- AgPtSr6 in P-3, no. 147: LDA calculated E_g 0.00 eV